Calculated properties

We ran r2SCAN on the Al16Ag15LiSe8S24(1-10) surface in P1 and found that its surface energy σ is 0.58 J/m2.

When the HfSe2Br2(11-2) surface in C2/m is calculated with r2SCAN+rVV10, the surface energy σ is 0.22 J/m2.

We ran r2SCAN on the (100) surface of SrCa3Ti4O12 in Pm and found that its surface energy σ is 1.23 J/m2.

We ran r2SCAN+rVV10 on the K7Cs6(10-12) surface in P63/mmc and found that its surface energy σ is 0.12 J/m2.

We ran PBEsol on the Zr3HfN4(01-18) surface in R-3m and found that its surface energy σ is 1.63 J/m2.

We ran r2SCAN+U on the Mn2Ni6PbTe3O18(11-20) surface in P63/m and found that its surface energy σ is 1.17 J/m2.

When the A-site-ordered perovskite Ru4Cu3CaO12(100) surface is calculated with PBEsol, the surface energy σ is 1.31 J/m2.

We ran r2SCAN+rVV10 on the (411) surface of P4O6 in I-43m and found that its surface energy σ is 0.07 J/m2.

When the (231) surface of MnPd4 in I4/m is calculated with r2SCAN, the surface energy σ is 1.70 J/m2.

We ran r2SCAN on the Ga2Sr3O6(001) surface in I4/mmm and found that its surface energy σ is 0.75 J/m2.

We ran r2SCAN+rVV10 on the V2CdO6(310) surface in Pbcn and found that its surface energy σ is 0.88 J/m2.

When the Cu2Ni5V(114) surface in I4/mmm (no spin) is calculated with RPBE, the surface energy σ is 1.71 J/m2.

We ran r2SCAN on the Co2Fe7Lu3(11-20) surface in R-3m and found that its surface energy σ is 2.01 J/m2.

When the CdLi4O3(0001) surface in R-3m is calculated with r2SCAN, the surface energy σ is 0.64 J/m2.

When the (111) surface of OsIrAl2 in Fm-3m is calculated with r2SCAN, the surface energy σ is 3.03 J/m2.

When the Zn3Co2Hf3(11-21) surface in P-62m is calculated with r2SCAN, the surface energy σ is 1.82 J/m2.

When the AgC6F5(100) surface in Cmcm is calculated with r2SCAN+rVV10, the surface energy σ is 0.15 J/m2.

When the PdCo3N(111) surface in Pm-3m is calculated with r2SCAN, the surface energy σ is 1.94 J/m2.

We ran r2SCAN on the (100) surface of CaSe2O5 in Pbca and found that its surface energy σ is 0.44 J/m2.

When the PbSr4As4(100) surface in P-43n is calculated with r2SCAN+rVV10 (remark: may be polar), the surface energy σ is 0.59 J/m2.

When the AlZrPt2(10-12) surface in P63/mmc is calculated with r2SCAN, the surface energy σ is 1.96 J/m2.

We ran r2SCAN+rVV10 on the Al8In3CoSb12(011) surface in P1 and found that its surface energy σ is 0.79 J/m2.

When the (105) surface of MgZn7Sn8As16 in I-4 is calculated with r2SCAN, the surface energy σ is 0.76 J/m2.

We ran r2SCAN on the AgSr2Ge3(111) surface in Fmmm and found that its surface energy σ is 0.72 J/m2.